DFT results

Calculations on trigonal Sc$_{2}$Ge$_{2}$Te$_{5}$ (space group P$\bar{3}$m1) ((11$\bar{2}$0) in-plane biaxial strain of +0.5%) with r2SCAN+rVV10 (remark: doubtful) yield an electron effective mass of 0.54 m_e.
With DFT (PBEsol), we obtain for monoclinic BiVSe$_{4}$ (space group P2$_{1}$/m) (initial structure: P21) (remark: doubtful) an electron effective mass of 1.37 m_e.
With DFT (r2SCAN), we obtain for rhombohedral ScZnInO$_{4}$ (space group R3m) an electron effective mass of 0.29 m_e.
With GLLB-SC, we obtain for cubic sodium tetrathioantimonate (space group I$\bar{4}$3m) (P = 0.5 GPa) an electron effective mass of 1.01 m_e.